DFT results

Q: What does r2SCAN+SOC give for Ag on the Au site (next to 6 Al) in Sr$_{2}$Au$_{5}$Al$_{5}$ (No. 47) (1/10 substitution)?
A: The density of states N(E) averaged over approximately E$_{F}$ ± 0.4 eV is 0.354 states/eV per atom.

Task: estimate the HSE06 result for the (11-20) surface of CsGaBiH (P3m1) (6.8 Å film).
Answer: ionization energy 3.95 eV

Q: What does PET-OMAD-S (machine-learned potential) give for Mg$_{3}$Ir$_{2}$RhGa$_{3}$ (No. 189)?
A: The lowest zone-centre optic mode frequency (negative when imaginary) is 82.27 1/cm.

Q: What does r2SCAN give for In$_{4}$Sn(100) surface (No. 125) (film thickness 12.9 Å) (remark: doubtful)?
A: The density of states N(E) averaged over approximately E$_{F}$ ± 0.2 eV is 0.473 states/eV per atom.

Task: estimate the HSE06 result for a neutral K monovacancy in KTlTeSe$_{4}$ (No. 8) (28 atoms per supercell, pure elements as reference) (remark: doubtful: it includes the strain energy of another functional's geometry).
Answer: defect formation energy 3.13 eV

Q: What does TM give for CuClI (C2/m)?
A: The density of states N(E) averaged over approximately E$_{F}$ ± 0.2 eV is 0.500 states/eV per atom.

Task: estimate the PBEsol result for Pt on the Pd site (next to 4 Cu, 4 Mg and 6 Pd) in Mg$_{4}$Pd$_{5}$Cu (No. 123) (1/20 substitution).
Answer: density of states N(E) averaged over approximately E$_{F}$ ± 0.4 eV 0.307 states/eV per atom

Q: What does PBEsol give for VTc(110) surface (No. 221) (film thickness 10.6 Å)?
A: The density of states N(E) averaged over approximately E$_{F}$ ± 0.2 eV is 0.750 states/eV per atom.